Simulation summary

| formula | system | functional | remark | result |
|---|---|---|---|---|
| free pair of neutral bromine and tellurium atoms | lowest electronic state obtained, classical binary collision, repulsive part of the potential only, bromine on tellurium at rest, incident energy in the lab frame | scalar-relativistic r2SCAN | not checked against measurements | nuclear stopping cross section per target atom at a projectile energy of 163 eV 403 eV Å²; nuclear stopping cross section per target atom at a projectile energy of 488 eV 749 eV Å²; nuclear stopping cross section per target atom at a projectile energy of 1626 eV 1380 eV Å²; nuclear stopping cross section per target atom at a projectile energy of 4879 eV 2160 eV Å² |
| free pair of neutral titanium and mercury atoms | lowest electronic state obtained, classical binary collision, repulsive part of the potential only, mercury on titanium at rest, incident energy in the lab frame | scalar-relativistic r2SCAN | not checked against measurements | nuclear stopping cross section per target atom at a projectile energy of 519 eV 744 eV Å²; nuclear stopping cross section per target atom at a projectile energy of 1557 eV 1390 eV Å²; nuclear stopping cross section per target atom at a projectile energy of 5191 eV 2570 eV Å²; nuclear stopping cross section per target atom at a projectile energy of 15572 eV 4130 eV Å² |
| an isolated pair of neutral Cl and Sn atoms | lowest electronic state found, classical scattering by the repulsive part of the potential, Sn striking Cl at rest, by laboratory energy | scalar-relativistic r2SCAN | not checked against measurements | nuclear stopping cross section per target atom at a projectile energy of 435 eV 667 eV Å²; nuclear stopping cross section per target atom at a projectile energy of 1305 eV 1190 eV Å²; nuclear stopping cross section per target atom at a projectile energy of 4349 eV 2070 eV Å²; nuclear stopping cross section per target atom at a projectile energy of 13046 eV 3020 eV Å² |
| free pair of neutral nitrogen and indium atoms | lowest electronic state obtained, classical binary collision, repulsive part of the potential only, indium on nitrogen at rest, incident energy in the lab frame | scalar-relativistic r2SCAN | not checked against measurements | nuclear stopping cross section per target atom at a projectile energy of 920 eV 498 eV Å²; nuclear stopping cross section per target atom at a projectile energy of 2759 eV 871 eV Å²; nuclear stopping cross section per target atom at a projectile energy of 9197 eV 1450 eV Å²; nuclear stopping cross section per target atom at a projectile energy of 27592 eV 1940 eV Å² |
| free pair of neutral antimony and tungsten atoms | lowest electronic state obtained, classical binary collision, repulsive part of the potential only, tungsten on antimony at rest, incident energy in the lab frame | scalar-relativistic r2SCAN | not checked against measurements | nuclear stopping cross section per target atom at a projectile energy of 251 eV 684 eV Å²; nuclear stopping cross section per target atom at a projectile energy of 753 eV 1320 eV Å²; nuclear stopping cross section per target atom at a projectile energy of 2510 eV 2510 eV Å²; nuclear stopping cross section per target atom at a projectile energy of 7530 eV 4250 eV Å² |
| free pair of neutral gallium and gold atoms | lowest electronic state obtained, classical binary collision, repulsive part of the potential only, gallium on gold at rest, incident energy in the lab frame | scalar-relativistic r2SCAN | not checked against measurements | nuclear stopping cross section per target atom at a projectile energy of 135 eV 246 eV Å²; nuclear stopping cross section per target atom at a projectile energy of 406 eV 480 eV Å²; nuclear stopping cross section per target atom at a projectile energy of 1354 eV 901 eV Å²; nuclear stopping cross section per target atom at a projectile energy of 4062 eV 1510 eV Å² |
| free pair of neutral argon and iodine atoms | lowest electronic state obtained, classical binary collision, repulsive part of the potential only, iodine on argon at rest, incident energy in the lab frame | scalar-relativistic r2SCAN | not checked against measurements | nuclear stopping cross section per target atom at a projectile energy of 418 eV 755 eV Å²; nuclear stopping cross section per target atom at a projectile energy of 1253 eV 1330 eV Å²; nuclear stopping cross section per target atom at a projectile energy of 4177 eV 2180 eV Å²; nuclear stopping cross section per target atom at a projectile energy of 12530 eV 3160 eV Å² |
| an isolated pair of neutral Al and Cd atoms | lowest electronic state found, classical scattering by the repulsive part of the potential, Cd striking Al at rest, by laboratory energy | scalar-relativistic r2SCAN | not checked against measurements | nuclear stopping cross section per target atom at a projectile energy of 517 eV 601 eV Å²; nuclear stopping cross section per target atom at a projectile energy of 1550 eV 1110 eV Å²; nuclear stopping cross section per target atom at a projectile energy of 5166 eV 1830 eV Å²; nuclear stopping cross section per target atom at a projectile energy of 15499 eV 2630 eV Å² |
| free pair of neutral calcium and zirconium atoms | lowest electronic state obtained, classical binary collision, repulsive part of the potential only, calcium on zirconium at rest, incident energy in the lab frame | scalar-relativistic r2SCAN | not checked against measurements | nuclear stopping cross section per target atom at a projectile energy of 144 eV 254 eV Å²; nuclear stopping cross section per target atom at a projectile energy of 432 eV 460 eV Å²; nuclear stopping cross section per target atom at a projectile energy of 1439 eV 786 eV Å²; nuclear stopping cross section per target atom at a projectile energy of 4318 eV 1140 eV Å² |
| an isolated pair of neutral Ca and Os atoms | lowest electronic state found, classical scattering by the repulsive part of the potential, Ca striking Os at rest, by laboratory energy | scalar-relativistic r2SCAN | not checked against measurements | nuclear stopping cross section per target atom at a projectile energy of 121 eV 141 eV Å²; nuclear stopping cross section per target atom at a projectile energy of 363 eV 274 eV Å²; nuclear stopping cross section per target atom at a projectile energy of 1211 eV 516 eV Å²; nuclear stopping cross section per target atom at a projectile energy of 3632 eV 815 eV Å² |
| free pair of neutral platinum and bismuth atoms | lowest electronic state obtained, classical binary collision, repulsive part of the potential only, platinum on bismuth at rest, incident energy in the lab frame | scalar-relativistic r2SCAN | not checked against measurements | nuclear stopping cross section per target atom at a projectile energy of 193 eV 593 eV Å²; nuclear stopping cross section per target atom at a projectile energy of 580 eV 1200 eV Å²; nuclear stopping cross section per target atom at a projectile energy of 1934 eV 2360 eV Å²; nuclear stopping cross section per target atom at a projectile energy of 5801 eV 4080 eV Å² |
| an isolated pair of neutral K and Hg atoms | lowest electronic state found, classical scattering by the repulsive part of the potential, K striking Hg at rest, by laboratory energy | scalar-relativistic r2SCAN | not checked against measurements | nuclear stopping cross section per target atom at a projectile energy of 119 eV 152 eV Å²; nuclear stopping cross section per target atom at a projectile energy of 358 eV 278 eV Å²; nuclear stopping cross section per target atom at a projectile energy of 1195 eV 505 eV Å²; nuclear stopping cross section per target atom at a projectile energy of 3585 eV 787 eV Å² |
| free pair of neutral krypton and rubidium atoms | lowest electronic state obtained, classical binary collision, repulsive part of the potential only, krypton on rubidium at rest, incident energy in the lab frame | scalar-relativistic r2SCAN | not checked against measurements | nuclear stopping cross section per target atom at a projectile energy of 198 eV 524 eV Å²; nuclear stopping cross section per target atom at a projectile energy of 594 eV 897 eV Å²; nuclear stopping cross section per target atom at a projectile energy of 1980 eV 1510 eV Å²; nuclear stopping cross section per target atom at a projectile energy of 5941 eV 2380 eV Å² |
| free pair of neutral sulfur and barium atoms | lowest electronic state obtained, classical binary collision, repulsive part of the potential only, barium on sulfur at rest, incident energy in the lab frame | scalar-relativistic r2SCAN | not checked against measurements | nuclear stopping cross section per target atom at a projectile energy of 528 eV 773 eV Å²; nuclear stopping cross section per target atom at a projectile energy of 1585 eV 1370 eV Å²; nuclear stopping cross section per target atom at a projectile energy of 5283 eV 2220 eV Å²; nuclear stopping cross section per target atom at a projectile energy of 15850 eV 3200 eV Å² |
| free pair of neutral sulfur and rhenium atoms | lowest electronic state obtained, classical binary collision, repulsive part of the potential only, rhenium on sulfur at rest, incident energy in the lab frame | scalar-relativistic r2SCAN | not checked against measurements | nuclear stopping cross section per target atom at a projectile energy of 681 eV 683 eV Å²; nuclear stopping cross section per target atom at a projectile energy of 2042 eV 1290 eV Å²; nuclear stopping cross section per target atom at a projectile energy of 6808 eV 2290 eV Å²; nuclear stopping cross section per target atom at a projectile energy of 20424 eV 3530 eV Å² |
| free pair of neutral hydrogen and lanthanum atoms | lowest electronic state obtained, classical binary collision, repulsive part of the potential only, hydrogen on lanthanum at rest, incident energy in the lab frame | scalar-relativistic r2SCAN | not checked against measurements | nuclear stopping cross section per target atom at a projectile energy of 101 eV 1.95 eV Å²; nuclear stopping cross section per target atom at a projectile energy of 302 eV 2.67 eV Å²; nuclear stopping cross section per target atom at a projectile energy of 1007 eV 3.22 eV Å²; nuclear stopping cross section per target atom at a projectile energy of 3022 eV 3.19 eV Å² |
| an isolated pair of neutral Mg and Pd atoms | lowest electronic state found, classical scattering by the repulsive part of the potential, Pd striking Mg at rest, by laboratory energy | scalar-relativistic r2SCAN | not checked against measurements | nuclear stopping cross section per target atom at a projectile energy of 538 eV 578 eV Å²; nuclear stopping cross section per target atom at a projectile energy of 1614 eV 1040 eV Å²; nuclear stopping cross section per target atom at a projectile energy of 5379 eV 1720 eV Å²; nuclear stopping cross section per target atom at a projectile energy of 16136 eV 2450 eV Å² |
| an isolated pair of neutral Cl and Os atoms | lowest electronic state found, classical scattering by the repulsive part of the potential, Os striking Cl at rest, by laboratory energy | scalar-relativistic r2SCAN | not checked against measurements | nuclear stopping cross section per target atom at a projectile energy of 637 eV 681 eV Å²; nuclear stopping cross section per target atom at a projectile energy of 1910 eV 1300 eV Å²; nuclear stopping cross section per target atom at a projectile energy of 6366 eV 2350 eV Å²; nuclear stopping cross section per target atom at a projectile energy of 19098 eV 3640 eV Å² |
| free pair of neutral iron and tantalum atoms | lowest electronic state obtained, classical binary collision, repulsive part of the potential only, iron on tantalum at rest, incident energy in the lab frame | scalar-relativistic r2SCAN | not checked against measurements | nuclear stopping cross section per target atom at a projectile energy of 131 eV 178 eV Å²; nuclear stopping cross section per target atom at a projectile energy of 393 eV 361 eV Å²; nuclear stopping cross section per target atom at a projectile energy of 1309 eV 715 eV Å²; nuclear stopping cross section per target atom at a projectile energy of 3926 eV 1200 eV Å² |
| free pair of neutral chlorine and barium atoms | lowest electronic state obtained, classical binary collision, repulsive part of the potential only, barium on chlorine at rest, incident energy in the lab frame | scalar-relativistic r2SCAN | not checked against measurements | nuclear stopping cross section per target atom at a projectile energy of 487 eV 780 eV Å²; nuclear stopping cross section per target atom at a projectile energy of 1462 eV 1380 eV Å²; nuclear stopping cross section per target atom at a projectile energy of 4874 eV 2240 eV Å²; nuclear stopping cross section per target atom at a projectile energy of 14621 eV 3240 eV Å² |
| free pair of neutral niobium and mercury atoms | lowest electronic state obtained, classical binary collision, repulsive part of the potential only, mercury on niobium at rest, incident energy in the lab frame | scalar-relativistic r2SCAN | not checked against measurements | nuclear stopping cross section per target atom at a projectile energy of 316 eV 743 eV Å²; nuclear stopping cross section per target atom at a projectile energy of 948 eV 1440 eV Å²; nuclear stopping cross section per target atom at a projectile energy of 3159 eV 2780 eV Å²; nuclear stopping cross section per target atom at a projectile energy of 9477 eV 4650 eV Å² |
| an isolated pair of neutral Br and La atoms | lowest electronic state found, classical scattering by the repulsive part of the potential, Br striking La at rest, by laboratory energy | scalar-relativistic r2SCAN | not checked against measurements | nuclear stopping cross section per target atom at a projectile energy of 158 eV 406 eV Å²; nuclear stopping cross section per target atom at a projectile energy of 473 eV 744 eV Å²; nuclear stopping cross section per target atom at a projectile energy of 1575 eV 1330 eV Å²; nuclear stopping cross section per target atom at a projectile energy of 4726 eV 2110 eV Å² |
| free pair of neutral lithium and molybdenum atoms | lowest electronic state obtained, classical binary collision, repulsive part of the potential only, molybdenum on lithium at rest, incident energy in the lab frame | scalar-relativistic r2SCAN | not checked against measurements | nuclear stopping cross section per target atom at a projectile energy of 1483 eV 369 eV Å²; nuclear stopping cross section per target atom at a projectile energy of 4448 eV 573 eV Å²; nuclear stopping cross section per target atom at a projectile energy of 14826 eV 823 eV Å²; nuclear stopping cross section per target atom at a projectile energy of 44477 eV 932 eV Å² |
| free pair of neutral magnesium and rubidium atoms | lowest electronic state obtained, classical binary collision, repulsive part of the potential only, magnesium on rubidium at rest, incident energy in the lab frame | scalar-relativistic r2SCAN | not checked against measurements | nuclear stopping cross section per target atom at a projectile energy of 128 eV 165 eV Å²; nuclear stopping cross section per target atom at a projectile energy of 385 eV 266 eV Å²; nuclear stopping cross section per target atom at a projectile energy of 1284 eV 431 eV Å²; nuclear stopping cross section per target atom at a projectile energy of 3853 eV 586 eV Å² |
| an isolated pair of neutral Al and K atoms | lowest electronic state found, classical scattering by the repulsive part of the potential, Al striking K at rest, by laboratory energy | scalar-relativistic r2SCAN | not checked against measurements | nuclear stopping cross section per target atom at a projectile energy of 169 eV 274 eV Å²; nuclear stopping cross section per target atom at a projectile energy of 507 eV 422 eV Å²; nuclear stopping cross section per target atom at a projectile energy of 1690 eV 611 eV Å²; nuclear stopping cross section per target atom at a projectile energy of 5070 eV 773 eV Å² |
| an isolated pair of neutral Ta and Pt atoms | lowest electronic state found, classical scattering by the repulsive part of the potential, Pt striking Ta at rest, by laboratory energy | scalar-relativistic r2SCAN | not checked against measurements | nuclear stopping cross section per target atom at a projectile energy of 208 eV 539 eV Å²; nuclear stopping cross section per target atom at a projectile energy of 623 eV 1110 eV Å²; nuclear stopping cross section per target atom at a projectile energy of 2078 eV 2260 eV Å²; nuclear stopping cross section per target atom at a projectile energy of 6234 eV 4010 eV Å² |
| free pair of neutral sodium and ruthenium atoms | lowest electronic state obtained, classical binary collision, repulsive part of the potential only, ruthenium on sodium at rest, incident energy in the lab frame | scalar-relativistic r2SCAN | not checked against measurements | nuclear stopping cross section per target atom at a projectile energy of 540 eV 553 eV Å²; nuclear stopping cross section per target atom at a projectile energy of 1619 eV 959 eV Å²; nuclear stopping cross section per target atom at a projectile energy of 5396 eV 1580 eV Å²; nuclear stopping cross section per target atom at a projectile energy of 16189 eV 2240 eV Å² |
| free pair of neutral rubidium and hafnium atoms | lowest electronic state obtained, classical binary collision, repulsive part of the potential only, rubidium on hafnium at rest, incident energy in the lab frame | scalar-relativistic r2SCAN | not checked against measurements | nuclear stopping cross section per target atom at a projectile energy of 148 eV 334 eV Å²; nuclear stopping cross section per target atom at a projectile energy of 444 eV 626 eV Å²; nuclear stopping cross section per target atom at a projectile energy of 1479 eV 1160 eV Å²; nuclear stopping cross section per target atom at a projectile energy of 4437 eV 1930 eV Å² |
| free pair of neutral indium and gold atoms | lowest electronic state obtained, classical binary collision, repulsive part of the potential only, gold on indium at rest, incident energy in the lab frame | scalar-relativistic r2SCAN | not checked against measurements | nuclear stopping cross section per target atom at a projectile energy of 272 eV 727 eV Å²; nuclear stopping cross section per target atom at a projectile energy of 815 eV 1430 eV Å²; nuclear stopping cross section per target atom at a projectile energy of 2715 eV 2750 eV Å²; nuclear stopping cross section per target atom at a projectile energy of 8146 eV 4640 eV Å² |
| free pair of neutral phosphorus and germanium atoms | lowest electronic state obtained, classical binary collision, repulsive part of the potential only, phosphorus on germanium at rest, incident energy in the lab frame | scalar-relativistic r2SCAN | not checked against measurements | nuclear stopping cross section per target atom at a projectile energy of 143 eV 195 eV Å²; nuclear stopping cross section per target atom at a projectile energy of 428 eV 339 eV Å²; nuclear stopping cross section per target atom at a projectile energy of 1426 eV 583 eV Å²; nuclear stopping cross section per target atom at a projectile energy of 4279 eV 818 eV Å² |